Simulation summary

With DFT (PBE), we obtain for tetragonal ordered Sc0.5Al0.25Ga0.25N (P4/mmm, No. 123) (2 + 2 superlattice) a formation enthalpy of -1.1 eV/atom.
Calculations on trigonal CdNiS2 (P3m1, No. 156) with DFT (r2SCAN) yield a near-Fermi-level density of states (DOS, window half-width ≈ 0.4 eV) of 0.420 states/eV per atom, a spin polarisation near the Fermi level of -45.76 % and a max. atomic spin moment ms of 1.213 μB.